Rh, (0001) film, about 13 Å thick, with Pd for the outermost Rh / EV93 / electronic DOS in a window of about ±0.2 eV centered on the Fermi energy: 1.772 states/eV per atom
La₃Fe₂Sn₇ [#10], barium dopant on a lanthanum site (Ba_La) (next to 4 Fe and 10 Sn), 1 out of 6 / PBEsol / electronic DOS in a window of about ±0.4 eV centered on the Fermi energy: 0.769 states/eV per atom / spin polarization around the Fermi energy: -21.70 % / total magnetization of the cell: 4.972 Bohr magnetons / highest spin moment of any atom: 1.440 Bohr magnetons
(110)-oriented ScNbRuRh surface [#216], 13.4 Å thick layer / r²SCAN / work function Φ: 4.3 eV
(100)-oriented WGe₂ surface [#62], 12.7 Å thick layer / r²SCAN / work function Φ: 5.0 eV
RuI₃ [#162], neutral ruthenium vacancy (V_Ru), 24-site supercell, μ_I at the I-rich limit / PET-OMat-S (machine-learned potential) (remark: doubtful: it includes the strain energy of another functional's geometry) / formation energy E_f: -0.1 eV
Sr2Ir2InSi [P4mm], neutral Ir-on-In antisite, 24-atom cell / LDA (remark: doubtful: the average over energy may be far from the value at the Fermi level itself, and can even change the other way) / electronic DOS in a window of about ±0.4 eV centered on the Fermi energy: 0.445 states/eV per atom
Fe₃Pt₂Pd₂Ni₃ [#99] / PBEsol / bulk modulus: 223 GPa
MnCo₅Ga₄ [#123] / r2SCAN+rVV10 (remark: doubtful: it includes the strain energy of another functional's geometry) / formation enthalpy: -0.2 eV atom⁻¹
(010)-oriented In₃Al₂N₂P₃ surface [#44], 7.7 Å thick layer / r2SCAN+rVV10 / surface energy γ: 1.1 J/m²
Mg₃RhAg₂ [#123] / r²SCAN / mean atomic volume: 17 Å^3/atom
V₂Pt₉Ag [#123] / r²SCAN / electronic DOS in a window of about ±0.4 eV centered on the Fermi energy: 0.874 states/eV per atom / spin polarization around the Fermi energy: 28.14 % / highest spin moment of any atom: 1.356 Bohr magnetons
(112̄0)-oriented NiAs-type MgSe surface, 11.5 Å thick layer / HISS+SOC / EA: 3.2 eV
Sc₂IrCo [#225] / r²SCAN / unit-cell edge length a: 6.372 Å
GeS2 [P42/nmc], Br substituting for S, 1 in 16 / r2SCAN+D3(BJ) (remark: doubtful) / lattice constant c: 11.13 Å
Hf2CSi [P63/mmc], (11-20) surface, 6.5 Å film / PBEsol / work function Φ: 3.4 eV
Be₆Cd₂Zn₄Te₁₁Br [#8], middle impurity pair / PET-OMat-S (machine-learned potential) / energy change ΔE on forming the pair from isolated defects: 0.161 eV
(101̄0)-oriented Fe₆Co₅Ni surface [#164], 3.4 Å thick layer / PBEsol (remark: doubtful) / electronic DOS in a window of about ±0.2 eV centered on the Fermi energy: 0.946 states/eV per atom / spin polarization around the Fermi energy: -51.80 %
NbW₆Mo [#123] / PBEsol / electronic DOS in a window of about ±0.4 eV centered on the Fermi energy: 0.436 states/eV per atom
Zr₆VSb₂ [#157], lead dopant on an antimony site (Pb_Sb), 1 out of 6 / r²SCAN / unit-cell edge length a: 7.769 Å / lattice constant c: 3.788 Å / mean distance between the dopant and its 9 nearest neighbours: 3.056 Å / relative change in mean atomic volume: 0.630 %
FeZrAs₂ [#129] / r²SCAN / electronic DOS in a window of about ±0.4 eV centered on the Fermi energy: 0.507 states/eV per atom
Ca₁₀Bi₄O₃ [#139], chlorine dopant on an oxygen site (Cl_O) (6-fold site), 1 out of 6 / LDA (remark: doubtful) / electronic DOS in a window of about ±0.4 eV centered on the Fermi energy: 0.501 states/eV per atom
TiTa₂Ru₄Al, (110)-oriented slab, film thickness ~9 Å / HISS / electronic DOS in a window of about ±0.2 eV centered on the Fermi energy: 0.268 states/eV per atom
Nb₃Au [#223] / HSE06 (remark: doubtful: it includes the strain energy of another functional's geometry) / formation enthalpy: -0.1 eV atom⁻¹
Fe₃Ni₁₃ [#187], palladium dopant on a nickel site (Pd_Ni) (next to 12 Ni), 1 out of 39 / PBEsol / electronic DOS in a window of about ±0.4 eV centered on the Fermi energy: 1.029 states/eV per atom / spin polarization around the Fermi energy: -56.27 % / total magnetization of the cell: 48.74 Bohr magnetons / highest spin moment of any atom: 2.845 Bohr magnetons